Simulation summary

transition-state theory on HSE06-D3(BJ)//r2SCAN+rVV10 run on amorphous HfO₂ with 6.7×10¹⁴ OH/cm², reaction O-[C3H9Si]* + Ru(EtCp)2 → O-Ru(EtCp)* + [C3H9Si]EtCp (Ru(EtCp)2 = bis(ethylcyclopentadienyl)ruthenium) at a full inhibitor layer of (dimethylamino)trimethylsilane (bound by SiMe3(NMe2) + H* → SiC3H9* + C2H7N; 2.5 per nm²), 1.19 nm² cell, gas at 10 Pa (remark: not checked against measurements; from a constrained structure, not a true saddle; one patch of a glass that a learned potential made; the final products' energy is unknown; with estimated vibrations) finished: log10 of the site-normalized net reaction rate in s⁻¹ at 150 °C, with competing channels neglected = -53.9, log10 of the site-normalized net reaction rate in s⁻¹ at 250 °C, with competing channels neglected = -44.0, log10 of the site-normalized net reaction rate in s⁻¹ at 350 °C, with competing channels neglected = -37.2
transition-state theory on r2SCAN+rVV10 run on clean (111) surface of copper, reaction HfCp2Cl2 → Hf(C5H5)2Cl* + Cl* (HfCp2Cl2 = dichlorobis(cyclopentadienyl)hafnium) at a full inhibitor layer of acetic acid (bound by AcOH → C2H3O2* + ½ H2; 6.7 per nm²), less one molecule per cell,, 1.48 nm² cell, gas at 10 Pa (remark: not checked against measurements; a product has no bond to the surface, and might desorb; the inhibitors move aside, over an unknown barrier; the product can fall back, so it assumes a further step that takes 1 s; with estimated vibrations) finished: log10 of the site-normalized net reaction rate in s⁻¹ at 150 °C, with competing channels neglected = -20.0, log10 of the site-normalized net reaction rate in s⁻¹ at 250 °C, with competing channels neglected = -18.8, log10 of the site-normalized net reaction rate in s⁻¹ at 350 °C, with competing channels neglected = -17.9
transition-state theory on rev-vdW-DF2//r2SCAN+rVV10 run on amorphous Si3N4 with 4.3 NH2 and 4.3 NH per nm², reaction N-H* + Mo(MeCp)(CO)2(NO) → N-Mo(CO)2(NO)* + MeCpH (Mo(MeCp)(CO)2(NO) = dicarbonyl(methylcyclopentadienyl)(nitrosyl)molybdenum) at a full inhibitor layer of acetic acid (bound by AcOH + NH2* → C2H3O2* + NH3; 4.3 per nm²), less one molecule per cell,, 1.16 nm² cell, gas at 10 Pa (remark: not checked against measurements; its edge-sharing tetrahedra may be unusually reactive; one patch of a glass that a learned potential made; the slab has a lower form; with estimated vibrations) finished: log10 of the site-normalized net reaction rate in s⁻¹ at 150 °C, with competing channels neglected = -21.9, log10 of the site-normalized net reaction rate in s⁻¹ at 250 °C, with competing channels neglected = -18.2, log10 of the site-normalized net reaction rate in s⁻¹ at 350 °C, with competing channels neglected = -15.6
transition-state theory on ωB97M-V//r2SCAN+rVV10 run on methylated amorphous SiO₂ with 2.8 Si-CH₃/nm² and 1.4 OH/nm² (model of SiOCH), reaction O-H* + Ru(acac)2(CO)2 → O-Ru(acac)(CO)2* + Hacac (Ru(acac)2(CO)2 = bis(acetylacetonato)dicarbonylruthenium), 1.45 nm² cell, gas at 10 Pa (remark: r2SCAN+rVV10 missed its lab check on sticking probabilities; one patch of a glass that a learned potential made; the product can fall back, so it assumes a further step that takes 1 s; the slab may have a lower form) finished: log10 of the site-normalized net reaction rate in s⁻¹ at 150 °C, with competing channels neglected = -9.0, log10 of the site-normalized net reaction rate in s⁻¹ at 250 °C, with competing channels neglected = -9.0, log10 of the site-normalized net reaction rate in s⁻¹ at 350 °C, with competing channels neglected = -7.3, log10 of the site-normalized net reaction rate in s⁻¹ at 450 °C, with competing channels neglected = -6.1
transition-state theory on HSE06-D3(BJ)//r2SCAN+rVV10 run on amorphous Al₂O₃ with 7.2×10¹⁴ OH/cm², reaction TiCl4 → TiCl3* + Cl*, 1.11 nm² cell, gas at 10 Pa (remark: r2SCAN+rVV10 missed its lab check on sticking probabilities; an unconfirmed saddle; one patch of a glass that a learned potential made; other bonds change too; the product can fall back, so it assumes a further step that takes 1 s; the saddle may be that of another motion; the slab has a lower form; with estimated vibrations) finished: log10 of the site-normalized net reaction rate in s⁻¹ at 150 °C, with competing channels neglected = -3.7, log10 of the site-normalized net reaction rate in s⁻¹ at 250 °C, with competing channels neglected = -3.0, log10 of the site-normalized net reaction rate in s⁻¹ at 350 °C, with competing channels neglected = -3.1, log10 of the site-normalized net reaction rate in s⁻¹ at 450 °C, with competing channels neglected = -4.5
transition-state theory on r2SCAN+rVV10 run on bare TiN(100), reaction Mo(PhEt)2 → Mo(PhEt)* + PhEt* (Mo(PhEt)2 = bis(ethylbenzene)molybdenum), 1.16 nm² cell, gas at 10 Pa (remark: this method missed its lab check on sticking probabilities; a by-product's leaving isn't counted; a structure isn't fully relaxed; crowded by its periodic images; from a constrained structure, not a true saddle; with estimated vibrations) finished: log10 of the site-normalized net reaction rate in s⁻¹ at 150 °C, with competing channels neglected = -1.5, log10 of the site-normalized net reaction rate in s⁻¹ at 250 °C, with competing channels neglected = -1.2, log10 of the site-normalized net reaction rate in s⁻¹ at 350 °C, with competing channels neglected = -1.3, log10 of the site-normalized net reaction rate in s⁻¹ at 450 °C, with competing channels neglected = -1.3
transition-state theory on optB88-vdW//r2SCAN+rVV10 run on clean (110) surface of molybdenum, reaction MoO2(acac)2 → C10H13MoO6* + H* (by C-H scission; MoO2(acac)2 = bis(acetylacetonato)dioxomolybdenum) at a full inhibitor layer of acetylacetone (enol) (bound by Hacac → C5H7O2* + ½ H2; 3.3 per nm²), 1.54 nm² cell, gas at 10 Pa (remark: not checked against measurements; a product has no bond to the surface, and might desorb; an unconfirmed saddle; with estimated vibrations) finished: log10 of the site-normalized net reaction rate in s⁻¹ at 150 °C, with competing channels neglected = -17.9, log10 of the site-normalized net reaction rate in s⁻¹ at 250 °C, with competing channels neglected = -15.5, log10 of the site-normalized net reaction rate in s⁻¹ at 350 °C, with competing channels neglected = -13.9
transition-state theory on rev-vdW-DF2//r2SCAN+rVV10 run on clean (0001) surface of ruthenium, reaction Hf(NMe2)4 → C8H23HfN4* + H* (by C-H scission; Hf(NMe2)4 = tetrakis(dimethylamido)hafnium) at a full inhibitor layer of butanethiol (bound by BuSH → C4H9S* + ½ H2; 5.7 per nm²), 1.57 nm² cell, gas at 10 Pa (remark: not checked against measurements; a surface atom is drawn up, over an unknown barrier; from a constrained structure, not a true saddle; the final products' energy is unknown; with estimated vibrations) finished: log10 of the site-normalized net reaction rate in s⁻¹ at 150 °C, with competing channels neglected = -62.2, log10 of the site-normalized net reaction rate in s⁻¹ at 250 °C, with competing channels neglected = -51.6, log10 of the site-normalized net reaction rate in s⁻¹ at 350 °C, with competing channels neglected = -44.4
transition-state theory on HSE06-D3(BJ)//r2SCAN+rVV10 run on amorphous Ta₂O₅ with 4.7×10¹⁴ OH/cm², reaction MoCl5 → MoCl4* + Cl* at a full inhibitor layer of acetylacetone (enol) (bound by Hacac + OH* → C5H7O2* + H2O; 3.1 per nm²), less one molecule per cell,, 1.27 nm² cell, gas at 10 Pa (remark: not checked against measurements; a product has no bond to the surface, and might desorb; from a constrained structure, not a true saddle; one patch of a glass that a learned potential made; other bonds change too; the product can fall back, so it assumes a further step that takes 1 s; the reference layer relaxed to a lower form; the slab has a lower form; with estimated vibrations) finished: log10 of the site-normalized net reaction rate in s⁻¹ at 250 °C, with competing channels neglected = 4.1, log10 of the site-normalized net reaction rate in s⁻¹ at 400 °C, with competing channels neglected = 3.7, log10 of the site-normalized net reaction rate in s⁻¹ at 550 °C, with competing channels neglected = 0.8
transition-state theory on optB88-vdW//r2SCAN+rVV10 run on bare W(110), reaction HfCp(NMe2)3 → C11H22HfN3* + H* (by C-H scission; HfCp(NMe2)3 = (cyclopentadienyl)tris(dimethylamido)hafnium) at a full inhibitor layer of hexanethiol (bound by HexSH → C6H13S* + ½ H2; 6.1 per nm²), 1.48 nm² cell, gas at 10 Pa (remark: not checked against measurements; from a constrained structure, not a true saddle; other bonds change too; the final products' energy is unknown; the inhibitors move aside, over an unknown barrier; with estimated vibrations) finished: log10 of the site-normalized net reaction rate in s⁻¹ at 150 °C, with competing channels neglected = -147.6, log10 of the site-normalized net reaction rate in s⁻¹ at 250 °C, with competing channels neglected = -120.7, log10 of the site-normalized net reaction rate in s⁻¹ at 350 °C, with competing channels neglected = -102.5
transition-state theory on HSE06-D3(BJ)//r2SCAN+rVV10 run on hydroxylated ZrO₂(-111) in the monoclinic phase, with 4.5 bridging OH/nm², reaction [C2H5O]* + HfCl4 → Cl* + [C2H5O]HfCl3* at a full inhibitor layer of ethanol (bound by EtOH + OH* → C2H5O* + H2O; 4.5 per nm²), 1.33 nm² cell, gas at 10 Pa (remark: not checked against measurements; from a constrained structure, not a true saddle; in the adsorbed product the ligand only bridges to the surface; other bonds change too; the separated products may be too high; with estimated vibrations) finished: log10 of the site-normalized net reaction rate in s⁻¹ at 150 °C, with competing channels neglected = 4.2, log10 of the site-normalized net reaction rate in s⁻¹ at 250 °C, with competing channels neglected = 4.1, log10 of the site-normalized net reaction rate in s⁻¹ at 350 °C, with competing channels neglected = 4.0